With r²SCAN, we obtain for a (001) thin film of scandium nitride (ScN) (slab thickness of about 14 Å) an EA of 3.4 eV.

Calculations on the (11-20) surface of B2NP [R3m] (7.3 Å film) with HSEsol yield an EA of 4.5 eV.

With PBE+D4, we obtain for a sheet of γ-GaSe [R3m] (2 layers) an EA of 4.0 eV. Experiment gives GaSe (phase not stated) an electron affinity of 3.35 eV.

Calculations on vacancy-ordered double perovskite Cs₂SnCl₆(111) (d_slab = 12.4 Å) with LDA yield an EA of 4.6 eV.

With PBEsol, we obtain for the (110) surface of Rb2ClI [P4/mmm] (11.7 Å film) an EA of 1.6 eV.

Calculations on In₂AlPAs₂(010) [Cm] (d_slab = 8.3 Å) with HSE06 yield an EA of 3.7 eV.

With PBE, we obtain for a (112̄0) slab of copper chromium sulfide (CuCrS₂) [R3m] (d_slab = 6.9 Å) an EA of 4.8 eV.

With PBEsol, we obtain for zinc-blende AlP(110) [F4̄3m] (d_slab = 9.7 Å) an EA of 4.8 eV.